Crystal; System; Theory; Remark; Quadrupole coupling C_Q of ⁶⁷Zn [MHz]; Field-gradient asymmetry η
amorphous InGaZnO4 (cooled at 3 K/ps); "Zn atom (bonded to 4 O; to 5 O without the defect; 2.50 Å from the defect) at an O vacancy holding one H (charge +1; as H on metal; the missing O was bonded to 1 In, 1 Ga and 2 Zn; nearest metals Ga at 1.9 Å, Zn at 2.1 Å, Zn at 2.5 Å, In at 2.6 Å and Ga at 3.5 Å)"; r²SCAN; "such values missed their lab check; a learned potential made the glass"; -29.1; 0.86